Q: What does DFT (PBE) give for CdZn2Se3 [P3m1]?
A: The density is 5.215 g/cm³, the mean distance to the nearest neighbour is 2.509 Å, the lattice constant a is 4.150 Å, the lattice constant c is 10.25 Å and the mean distance from the Se site to its 4 nearest neighbours is 2.551 Å.